First-principles data

gaseous TiOBr, name: bromooxotitanium by PBE0-D3(BJ)//ωB97X-D3(BJ) (remark: not checked against measurements) → vertical ionization potential 8.63 eV, ionization energy (adiabatic) 8.02 eV, vertical electron affinity 1.49 eV, adiabatic electron affinity 1.60 eV, first VDE of the corresponding monoanion 1.69 eV
gaseous Hf(CH2SiMe3)Cl3, name: trichloro(trimethylsilylmethyl)hafnium by PBE0-D3(BJ)//ωB97X-D3(BJ) (remark: not checked against measurements) → vertical ionization potential 9.53 eV, adiabatic ionisation potential (AIP) for forming the rearranged cation 8.83 eV, vertical electron affinity 0.23 eV, adiabatic electron affinity 0.79 eV, first VDE of the corresponding monoanion 1.90 eV